First-principles data

Formula, Space group, System, Theory, Remark, Result
Co adatom at a close-packed Ag(100) step, -, -, RPBE, -, energy at the step's foot relative to the terrace -0.270 eV
P diffusion along the Σ3 (111)[1-10] symmetric tilt grain boundary in fcc Cu, -, -, RPBE, the same calculation in r2SCAN missed its lab check, migration barrier of the pair of substitutional P and a vacancy on Cu sites (along [1-10]) 0.50 eV; migration barrier of the pair of substitutional P and a vacancy on Cu sites (along [11-2]) 0.50 eV; migration barrier of the P interstitial or interstitialcy (along [1-10]) 0.30 eV; migration barrier of the P interstitial or interstitialcy (along [11-2]) 0.30 eV
Cl/Al(111) at a coverage of 3.6 atoms/nm², -, "recoil ejection of AlCl from the surface, kick along the outward normal to the group fragment of 1 Al and 1 Cl as a whole, which has 2 Al-Al and 2 Al-Cl bonds to the surface and whose Al lies 1.65 Å below the highest atom, 0.83 nm² cell at 0 K", r²SCAN+rVV10 on r²SCAN geometries, the same calculation in r2SCAN missed its lab check on differences between elements' cohesive energies, frozen-atom removal energy (to take neutral fragment of 1 Al and 1 Cl far away with every atom frozen) 3.18 eV
"Ir(111), with a quarter layer of O in fcc hollows (2×2)", -, "band of the C-C stretch of CH bonded to two C and Ru (mixed with the bend of CH bonded to two C and Ru; C-C stretch of CH2 bonded to two C; the highest in wavenumber of 4 such; one mode per cell) at the reacting site after the step Ru(EtCp)2 → C14H17Ru* + H* (Ru(EtCp)2 dissociates at a C-H bond of an ethyl's CH3), 1.0 nm² cell", rev-vdW-DF2, such values missed their lab check in r2SCAN+rVV10; the product may have lower forms, harmonic wavenumber 1454 cm-1
hydroxylated wurtzite ZnO(0001) with a bridging OH density of 5.6 × 10¹⁴ cm⁻², -, "surface O atom (bonded to Zn, and to In of the adsorbate; accepting an H bond from O; 0.6 Å above the adsorbate-free surface's top heavy atom) beside the adsorbed product of the step O-In(NMe2)2* + H2O → O-In(NMe2)(OH)* + HNMe2 (earlier: In(NMe2)3 monomer binds at O-H and loses NMe2 as HNMe2), surface concentration Γ = 0.92 nm⁻²", HSE06 ΔSCF on r²SCAN+rVV10 geometries, "its lab check passed, but had no case like this; the slab has an unscreened polarization field; the slab's own field lowers the top's lines by roughly 0.2 eV against the substrate's; the product may have lower forms", "core-level O 1s binding energy (from the vacuum level of the adsorbate-free surface, calibrated to one measured line) 531.86 eV; core-level O 1s binding-energy shift (relative to the substrate's own line) -1.25 eV"
amorphous Si3N4 with 4.3 F and 4.3 NH per nm², -, "surface N atom (bonded to H and Si, and to O of the adsorbate; 0.4 Å below the adsorbate-free surface's top heavy atom) beside reacted O3 (split into O (on N) and O2 (on Si)), coverage 0.86 per nm²", r²SCAN+rVV10, "one small patch, and a learned potential made the glass; the surface is metastable, as it has a lower form; other products may be lower", bond length N-H 1.02 Å; bond length N-Si 1.77 Å; bond length N-O (to the adsorbate) 1.27 Å
amorphous In-Ga-Zn-O (In:Ga:Zn = 2:3:1), -, "O atom (neighbours Ga at 1.96 Å (which has 4 O), Ga at 2.02 Å (5 O), In at 2.19 Å (6 O), In at 2.35 Å (6 O)), pristine structure from quench run 3, 1 eV line broadening, absolute energy scale set by the measured peak of ZnO", r²SCAN with half a core hole, such values missed their lab check; a learned potential made the glass, onset of the O K-edge absorption (where the cross-section reaches 0.25 Mb) 532.17 eV; centroid of the O K-edge absorption (over 528 to 548 eV) 538.54 eV; peak energy of the O K-edge absorption (1st of 2 peaks) 534.0 eV; peak energy of the O K-edge absorption (2nd of 2 peaks) 539.3 eV
amorphous SnO2 containing an H_i defect, -, -, HISS, "a learned potential made the glass; not checked against measurements; some of its traps are shallow in r2SCAN, and may ionise in a larger cell", standard deviation over sites of the energy as a hydroxyl beside two trapped electrons less that as a hydride (charge -1) 0.55 eV
amorphous In-Ga-Zn-O (In:Ga:Zn = 4:1:1), -, "O atom (bonded to 4 In; to 3 In without the defect; 3.03 Å from the defect) at interstitial H (charge -1; as H on metal; nearest metals In at 1.8 Å, In at 3.1 Å, In at 3.4 Å, In at 3.5 Å and In at 3.5 Å)", LAK on r²SCAN geometries, such values missed their lab check; a learned potential made the glass; usually not the lowest form at this charge, quadrupole coupling C_Q of ¹⁷O 2.89 MHz
bare Cu2O(111), -, "surface O atom (bonded to 3 Cu, and to Si of the adsorbate; 0.2 Å above the adsorbate-free surface's top heavy atom) beside reacted Si2Cl6 (split into Cl4Si2 (on Cu and O) and 2 × Cl (on Cu)), coverage 0.81 per nm²", r²SCAN on r²SCAN+rVV10 geometries, "another termination may be more stable; the surface is metastable, as it has a lower form; other products may be lower", "Bader charge of O (ground state) -1.42 e; Bader charge of O (with the core hole, counting its charge) -0.89 e"
Si/Ti-terminated TiSi(210) with B in a subsurface interstitial position, -, "axes b < c < a, 1.0 B atoms/nm², most stable site 2.15 to 4.3 Å deep", BEEF-vdW on rescaled rev-vdW-DF2 geometries, the same calculation in rev-vdW-DF2 missed its lab check on pure metals, "absorption energy (B taken from gaseous BH3 minus 3/2 H2, negative if exothermic) 0.13 eV; energy relative to B on the surface -0.57 eV"
bare bixbyite In2O3(111) surface, -, "ligand transfer O* + COF2 → O-COF* + F*, which hands F to a top In atom (originally bonded to 5 O), surface area of 1.78 nm² per cell", r²SCAN+rVV10, the saddle covers only a later part of the step, F-In distance at the transition state (a bond that the reaction forms) 2.06 Å; C-O distance at the transition state (a bond that the reaction forms) 1.33 Å; C-F distance at the transition state (a bond that the reaction breaks) 1.89 Å; lower bound on the transition state's imaginary frequency 93 cm-1
H_i near the SiO2/Si-strained Si0.75Ge0.25(110) interface, -, "on the a-SiO2 side, 4.3 Å from interface 1, bonds to Si: 1 at charge +1, 1 at charge -1", HSE06, one site in one model; its rebonding leaves an atom further out short of a bond, "net spin moment (charge state +1) 0.00 μB; length of the H atom's shortest bond, to Si (charge state +1) 1.469 Å; intrinsic atomic orbital (IAO) charge of the H atom (charge state +1) -0.14 e"
a-InGaO (In:Ga = 1:2), -, "O atom (bonded to 1 In and 2 Ga; 2.78 Å from the defect) at interstitial H (charge +1; as a hydroxyl; nearest metals Ga at 2.4 Å, Ga at 2.5 Å, In at 2.5 Å, Ga at 2.6 Å and In at 2.8 Å)", r2SCAN, such values missed their lab check; a learned potential made the glass, quadrupole coupling C_Q of ¹⁷O 5.85 MHz; field-gradient asymmetry η 0.40
baddeleyite (zirconia), -, "interstitial Ni (Ni_i), q = +2", r²SCAN + T-matrix, not checked against measurements; the defect's scattering is probably a little low; a charged defect's resonance can depend on the cell's size; the host's anharmonic force constants fit less well than usual, "lowest resonant phonon-scattering frequency (sharp or broad, from the scattering phase shifts) 4.4 THz"
Ge(110) terminated with one H per outermost Ge atom, -, "etch step (*Ge)(*GeH)2GeI + I(g) → (*GeH)2GeI2 + *Ge• (I• breaking the Ge-Ge back bond), surface area of 1.36 nm² per cell", r²SCAN+rVV10, -, Ge-I distance at the transition state (a bond that the reaction forms) 3.02 Å; Ge-Ge distance at the transition state (a bond that the reaction breaks) 2.75 Å; lower bound on the transition state's imaginary frequency 76 cm-1
reaction Ru(Me-amd)2(CO)2* → Ru(Me-amd)(CO)2* + Me-amd* on Al-terminated RuAl(100) precovered with 22.3 Ru per nm², -, "1.61 nm² cell, Me-amd: N,N'-dimethylacetamidinate", RPBE//rev-vdW-DF2, "an adsorbed state may be short-lived; the surface itself rearranges; the layer rearranges into a higher form than its reference, and a lower one may exist; the search may have missed a lower arrangement of the layer; no saddle, as the path falls straight to the products; the top lies below the separated reactants or products", energy of the proposed path's top above the adsorbed reactant -0.25 eV
Si(OSiH3)3-H cluster (model of silicon's native oxide) with its Si-H bond oxidized by Br2 in water, -, "extra explicit H2O: 3, etchant: 1 mol/L, mechanism: one-step oxidation", ωB97M-V/C-PCM//B3LYP-D4, this method missed its lab check, "Gibbs energy barrier at 25 °C (largest rise from the reactants or any minimum reached first) 67.1 kJ/mol; log10 of the Eyring rate per bond in s⁻¹ (25 °C, 1 mol/L of etchant) 1.0"
H_i in a-In-Ga-Sn-O (In:Ga:Sn = 4:1:1), -, -, DD-PBE0, a learned potential made the glass; not checked against measurements, "standard deviation over sites of the lowest single-hop barrier (charge +1, the proton moves to another O) 0.33 eV"
amorphous Ga-Zn oxide (Ga:Zn = 1:2), -, "O atom (bonded to 3 Ga; 2.96 Å from the defect) at an O vacancy with one H 3.8 Å away (charge -1; as H on metal; the missing O was bonded to 2 Ga and 1 Zn; the metals nearest to the vacant site are Zn at 1.7 Å, Ga at 1.8 Å, Zn at 2.1 Å, Zn at 2.4 Å and Zn at 2.8 Å)", HSE06 on r²SCAN geometries, "such values missed their lab check; a learned potential made the glass; metals trap two of the electrons, and in HSE06 such forms are almost never as stable as charge +1", quadrupole coupling C_Q of ¹⁷O 6.20 MHz
H_i in a-In-Si-Zn-O (In:Si:Zn = 3:1:2), -, "Δμ = 0 relative to ½H2, E_F = CBM, sample 3 with 145 atoms", DD-PBE0, "a learned potential made the glass; the activation energy is too high, to judge by measurements on In-Ga-Zn oxides", lowest formation energy plus long-range migration barrier (charge +1) 0.60 eV
outward F diffusion at TaSi2(10-12) (Si-terminated), -, "F coverage 4.9 atoms/nm² (5 per cell), most weakly bound atom moving from its most stable subsurface site (depth ≤ 2.15 Å) to its most stable surface site, the rest staying adsorbed", RPBE on rescaled rev-vdW-DF2 geometries, not checked against measurements; a host atom moved far off its site, overall barrier (without zero-point energy) 0.28 eV
amorphous In-Ga-Zn-O (In:Ga:Zn = 2:1:2), -, "O atom (bonded to 1 In and 2 Ga; 3.09 Å from the defect) at an O vacancy holding one H (charge +1; as H on metal; the missing O was bonded to 2 Ga and 1 Zn; nearest metals Ga at 1.7 Å, Zn at 2.1 Å, Ga at 2.8 Å, Zn at 2.9 Å and In at 3.4 Å)", r2SCAN, such values missed their lab check; a learned potential made the glass; includes a lasting rearrangement of the glass, quadrupole coupling C_Q of ¹⁷O 5.40 MHz; field-gradient asymmetry η 0.39
Ta₄N₅, I4/m, "Au at the N position, lowest of the nonequivalent sites, elemental-reference or zero-vacancy-energy bounds for the rich limits, equilibrium with other compounds disregarded", RPBE on r²SCAN geometries, not checked against measurements, "solution energy (Ta-rich, Au from bulk Au) 3.05 eV; solution energy (N-rich, Au from bulk Au) 4.47 eV"
zinc-blende Si0.5Ge0.5, F-43m, "Re at the Si position (ReSi), chemically ordered alloy, most stable configuration at every charge state", DD-r²SCAN, not checked against measurements, "relaxation volume (charge 0) 3.5 Å³; slope of the formation energy with tensile biaxial strain in the (001) plane (charge 0, minimum over orientations) -32 meV/%; slope of the formation energy with tensile biaxial strain in the (001) plane (charge 0, maximum over orientations) -9 meV/%; slope of the formation energy with tensile strain under uniaxial stress along [110] (charge 0, minimum over orientations) -15 meV/%; slope of the formation energy with tensile strain under uniaxial stress along [110] (charge 0, maximum over orientations) -5 meV/%"
diffusion of the interstitial F along the Σ5 (210)[001] symmetric tilt grain boundary in L12 Al3Sc, -, -, PBEsol, not checked against measurements; some host atoms leave their sites in the lowest form, "migration barrier (along [001]) 0.52 eV; migration barrier (along [1-20]) 0.78 eV; migration barrier in the easiest direction minus the bulk's 0.02 eV; migration barrier in the easiest direction minus the bulk's, plus the segregation energy -1.10 eV"
OH-covered amorphous Al2O3 (7.2 nm⁻²), -, "etch step *Al + *OH + HF(g) → *Al-F + H2O(g) (HF turning OH into H2O), surface area of 1.11 nm² per cell", transition-state theory on HSE06-D3(BJ)//r²SCAN+rVV10, "not checked against measurements; a barrierless path may exist; one patch of a glass that a learned potential made; other bonds change too; the products lie above the transition state; the surface is metastable, as it has a lower form", "log10 of the rate of crossing the barrier in s⁻¹ (from the gas at 1 Torr, per free site, 600 °C) 4.4; log10 of the rate constant of crossing the barrier in s⁻¹ (from the adsorbed state, 25 °C) 6.3; log10 of the rate constant of crossing the barrier in s⁻¹ (from the adsorbed state, 250 °C) 8.5; log10 of the rate constant of crossing the barrier in s⁻¹ (from the adsorbed state, 600 °C) 9.7"
tungsten carbide (WC), P-6m2, "Ti randomly substituted for W, c = 11.8/100 per lattice site, or 24% relative to W sites only", PBEsol, -, density of states at the Fermi level 0.52 states/(eV atom)
a-InGaO (In:Ga = 1:1), -, "O atom (bonded to 3 In and 1 Ga; 3.73 Å from the defect) at interstitial H (charge -1; as a hydroxyl; nearest metals Ga at 2.4 Å, Ga at 2.6 Å, Ga at 2.6 Å, In at 2.7 Å and In at 3.4 Å)", HSE06 on r²SCAN geometries, "such values missed their lab check; a learned potential made the glass; metals trap two of the electrons, and in HSE06 such forms are almost never as stable as charge +1", quadrupole coupling C_Q of ¹⁷O -2.21 MHz
wurtzite gallium nitride, P63mc, "vacancy-P pair (VGa–PN), M_tot = 0 μ_B at q = -1, M_tot = 1 μ_B at q = -2", DD-r²SCAN, the same atoms are lower as another defect; a lower electronic state was found; such values missed their lab check, emission width at 0 K (hole capture at charge -2) 0.31 eV
CH2NC on a C54 TiSi2(131) surface terminated by both Si and Ti atoms (indexed with a < b < c), -, -, rev-vdW-DF2, -, shortest bond from adsorbate C to surface Si 1.85 Å; shortest bond from adsorbate C to surface Ti 2.05 Å; shortest bond from adsorbate N to surface Ti 2.12 Å; longest C-N bond length within the adsorbate 1.36 Å; C-H bond length within the adsorbate 1.09 Å
the reaction Al(CH3)2Cl* → Al(CH3)2* + Cl* on Al-terminated Al3Ta(110) precovered with 8.6 Cl per nm², -, 1.4 nm² cell, r²SCAN+rVV10//rev-vdW-DF2, "the same calculation in rev-vdW-DF2 missed its lab check on clean surfaces' barriers; the surface itself rearranges; an adsorbed state may be short-lived; the layer has a lower arrangement that the search missed; the layer rearranges into a higher form than its reference, and a lower one may exist; may include a further rebuilding of the surface; the reactant is unbound in this method, so this means little", activation barrier from the adsorbed reactant 1.31 eV